DFT results

[r2SCAN] α-Al₂O₃ (R3̄c, #167), As_{Al}, charge +2, atom: Al with 6 O at 1.81 to 2.06 Å, 2.7 Å from the defect: Al Bader charge q (ground state) = 2.50 e, change in Al Bader charge relative to the perfect crystal = -0.01 e